Calculated properties

Q: What does HSE06 give for Ca(Al)–Zr(Al) in aluminium nitride (lowest-energy configuration for each charge state) (remark: not checked against measurements)?
A: The relaxation volume in charge state -1 with the Fermi level at the valence band maximum is 21.9 Å3, the V_rel (q = -1, EF = CBM) is 14.9 Å3, the strain derivative of the defect formation energy, dE_f/dε, for biaxial tension in the (001) plane, q = -1, EF at the VBM is -689 meV/%, the dE_f/dε for uniaxial stress ∥ [100] (ε > 0 in tension, q = -1, EF = E_VBM, min. over orientations) is -264 meV/% and the maximum strain derivative of the defect formation energy over orientations, uniaxial tension along [100], charge state -1, Fermi level at the VBM is -235 meV/%.

Q: What does HSE06 give for Al(Ge)–Va(O) in argutite (germanium oxide) (lowest-energy configuration for each charge state) (remark: not checked against measurements)?
A: The relaxation volume in charge state -1 with the Fermi level at the valence band maximum is 1.9 Å3, the V_rel (q = -1, EF = CBM) is -6.6 Å3, the strain derivative of the defect formation energy, dE_f/dε, for biaxial tension in the (001) plane, q = -1, EF at the VBM is -131 meV/% and the formation energy strain slope, uniaxial tension ∥ [100], q = -1, EF − E_VBM = 0 is -36 meV/%.

Q: What does DD-r2SCAN give for Si(Hf)–Sn(Hf) in monoclinic hafnium dioxide (lowest-energy configuration for each charge state) (remark: not checked against measurements)?
A: The relaxation volume in charge state -2 with the Fermi level at the valence band maximum is 15.7 Å3, the V_rel (q = -2, EF = CBM) is 13.2 Å3, the strain derivative of the defect formation energy, dE_f/dε, for biaxial tension in the (001) plane, q = -2, EF at the VBM is -202 meV/% and the formation energy strain slope, uniaxial tension ∥ [100], q = -2, EF − E_VBM = 0 is -242 meV/%.

Q: What does DD-r2SCAN give for Al(Si)–B(C) in 3C-carborundum in F-43m, No. 216 (lowest-energy configuration for each charge state) (remark: the pair may not be bound; not checked against measurements)?
A: The relaxation volume in charge state -2 with the Fermi level at the valence band maximum is 9.3 Å3, the V_rel (q = -2, EF = CBM) is 9.9 Å3, the strain derivative of the defect formation energy, dE_f/dε, for biaxial tension in the (001) plane, q = -2, EF at the VBM is -184 meV/%, the dE_f/dε for uniaxial stress ∥ [110] (ε > 0 in tension, q = -2, EF = E_VBM, min. over orientations) is -101 meV/% and the maximum strain derivative of the defect formation energy over orientations, uniaxial tension along [110], charge state -2, Fermi level at the VBM is -94 meV/%.

Task: estimate the r2SCAN result for Mg on Al's site next to Zn on Al's site in alpha-Al2O3 in R-3c (in its lowest form at each charge) (remark: not checked against measurements).
Answer: relaxation volume in charge state +1 with the Fermi level at the valence band maximum 8.5 Å3 and V_rel (q = +1, EF = CBM) 16.4 Å3

Q: What does DD-r2SCAN give for S(Si)–Sn(Si) in elemental silicon (lowest-energy configuration for each charge state)?
A: The relaxation volume in charge state +1 with the Fermi level at the valence band maximum is 11.0 Å3, the V_rel (q = +1, EF = CBM) is 8.3 Å3, the strain derivative of the defect formation energy, dE_f/dε, for biaxial tension in the (001) plane, q = +1, EF at the VBM is -86 meV/%, the dE_f/dε for uniaxial stress ∥ [110] (ε > 0 in tension, q = +1, EF = E_VBM, min. over orientations) is -51 meV/% and the maximum strain derivative of the defect formation energy over orientations, uniaxial tension along [110], charge state +1, Fermi level at the VBM is -30 meV/%.

Q: What does r2SCAN give for the Tc(Sn) defect in rutile tin(IV) oxide in P4₂/mnm, No. 136 (lowest-energy configuration for each charge state) (remark: not checked against measurements)?
A: The relaxation volume in charge state +2 with the Fermi level at the valence band maximum is -5.2 Å3 and the V_rel (q = +2, EF = CBM) is 11.9 Å3.

Q: What does r2SCAN give for C(O)–N(O) in α-quartz silicon(IV) oxide (lowest-energy configuration for each charge state) (remark: depends on the cell's size; not checked against measurements)?
A: The relaxation volume in charge state +1 with the Fermi level at the valence band maximum is -21.0 Å3, the V_rel (q = +1, EF = CBM) is -6.1 Å3, the strain derivative of the defect formation energy, dE_f/dε, for biaxial tension in the (001) plane, q = +1, EF at the VBM is 118 meV/%, the dE_f/dε for uniaxial stress ∥ [100] (ε > 0 in tension, q = +1, EF = E_VBM, min. over orientations) is -19 meV/% and the maximum strain derivative of the defect formation energy over orientations, uniaxial tension along [100], charge state +1, Fermi level at the VBM is 122 meV/%.

Q: What does HSE06 give for the Fe(Ga) defect in gallium monoarsenide (lowest-energy configuration for each charge state)?
A: The relaxation volume in charge state -1 with the Fermi level at the valence band maximum is 0.9 Å3, the V_rel (q = -1, EF = CBM) is -17.8 Å3, the strain derivative of the defect formation energy, dE_f/dε, for biaxial tension in the (001) plane, q = -1, EF at the VBM is -5 meV/% and the formation energy strain slope, uniaxial tension ∥ [110], q = -1, EF − E_VBM = 0 is -2 meV/%.